Calculated properties

1. gaseous CrCp2, name: bis(cyclopentadienyl)chromium: ωB97M-V without VV10//ωB97X-D3(BJ) μ 0.01 D
2. hexagonal wurtzite AlN(0001) slab between the Nb-terminated (111) surfaces of two NbN electrodes shorted together, tFE = 8 cation layers, B1-NbN strained to the FE lattice, abrupt monodomain model, layer 1 at the interface P points away from: r²SCAN+rVV10 (remark: not checked against measurements; an electrode reconstructed) Bader charge averaged over the cations in cation plane 7 2.40 e, Bader charge averaged over the cations in cation plane 8 1.69 e
3. β-Si3N4 (space group P63/m), P on Si's site, net spin 1 μB at charge 0 and 0 μB at charge -1, in a metastable form at charge 0: DD-r²SCAN (remark: one charge is never the lowest (negative U); it has rearranged away from the named sites; such values missed their lab check) vertical emission energy for recombination of a conduction band electron with the defect in charge state 0 0.36 eV, E_abs for electron photoemission to the conduction band from q = -1 (vertical) 5.46 eV, vertical PL energy, valence band hole captured by the defect at q = -1 1.49 eV, vertical valence-band-to-defect transition energy, initial charge 0 6.59 eV
4. oxygen vacancy (V_O) in a-InGaZnO4, averaged across sites: DD-PBE0 (remark: a learned potential made the glass; not checked against measurements; in r2SCAN it would probably ionise first at most sites; a larger cell would probably lower r2SCAN's barrier at most sites) lowest single-hop vacancy migration barrier, charge 0 1.73 eV
5. intermediate minimum on the potential energy surface for the gas-phase ligand exchange MoO2Br2 + AlH(CH3)2 → MoH(O)2Br + Al(CH3)2Br, total spin 0, having both the existing and the new bonds: ωB97X-D3(BJ) separation of the aluminum and bromine atoms between which the reaction forms a bond 2.41 angstrom, Al-Br Mayer bond order (bond formed by the reaction) 0.60
6. interstitial hydrogen in amorphous indium gallium zinc oxide (In:Ga:Zn = 1:4:1), sample #5 (174 atoms), Fermi level at the CBM, relative to ½H2: r2SCAN (remark: a learned potential made the glass; not checked against measurements; the trap may ionise in a larger cell) most-stable-site formation energy (charge -1, OH plus two adjacent trapped electrons) 0.32 eV
7. B/P co-doped amorphous silica (3 B and 2 P per 14 Si, Si28B6P4O75 supercell), reaction P-O + H2O → P-OH + H-O of one molecule with one P-O bond, P–O scission at a site chosen as representative, 1.57 Å bond, target P bound to 4 O, leaving-group O shared by 1 P and 1 Si with a bridging angle of 127°: r²SCAN+rVV10 (remark: the glass is a bond-switching model; other bonds change too) ZPE correction to the energy of the reactant complex (relative to the isolated molecule and pristine glass) 0.13 eV
8. amorphous SiO2 with 4.1 OH per nm², reaction O-[C4H12NSi]* + HfCp(NMe2)3 → O-Hf(C5H5)(NMe2)2* + [C4H12NSi]NMe2 (HfCp(NMe2)3 = (cyclopentadienyl)tris(dimethylamido)hafnium) at a full inhibitor layer of bis(dimethylamino)dimethylsilane (bound by SiMe2(NMe2)2 + H* → SiC4H12N* + C2H7N; 2.1 per nm²), 1.45 nm² cell: optB88-vdW//r²SCAN+rVV10 (remark: not checked against measurements; one patch of a glass that a learned potential made; the slab has a lower form) final-state energy with products adsorbed, relative to reactants at infinite separation 0.35 eV, reaction energy to the fully separated products, referenced to the separated reactants -0.44 eV
9. non-crystalline In-Ga oxide of metal composition In:Ga = 1:2, H atom (neighbours Ga at 1.59 Å (which has 3 O), In at 2.31 Å (5 O); nearest O at 2.60 and 2.70 Å) at an O vacancy holding two H (charge +2; as one H on metal and a hydroxyl; the missing O was bonded to 1 In and 2 Ga; nearest metals Ga at 1.8 Å, In at 2.1 Å, Ga at 2.2 Å, In at 3.3 Å and Ga at 3.6 Å): LAK on r²SCAN geometries (remark: such values missed their lab check, which had only other elements; a learned potential made the glass; the structure isn't a minimum in HSE06) C_Q(²H) 0.074 MHz, asymmetry parameter of the nuclear quadrupole interaction 0.09
10. free pair of neutral boron and argon atoms, energetically lowest electronic state obtained: scalar-relativistic r²SCAN energy gap between the two lowest electronic configurations found at 3 Å 0.20 eV
11. free pair of neutral platinum and gold atoms, spin treatment: unrestricted, state: lowest found: scalar-relativistic r²SCAN net number of unpaired spins at a separation of 0.5 Å 1, net number of unpaired spins at a separation of 0.6 Å 1, net number of unpaired spins at a separation of 0.7 Å 1, net number of unpaired spins at a separation of 0.8 Å 1, net number of unpaired spins at a separation of 0.9 Å 1, net number of unpaired spins at a separation of 1 Å 1
12. bare m-HfO2(-111) with adsorbed N2, molecular adsorption, coverage 0.76 nm⁻²: ωB97M-V//r²SCAN+rVV10 adsorption energy, defined as E(adsorbate/surface) − E(surface) − E(free adsorbate) -0.37 eV